Calculations on ordered Mg0.25Cd0.75S0.5Se0.5(11-20) surface in R3m (8.4 Å film) with r2SCAN meta-GGA yield a calculated band gap of 2.21 eV.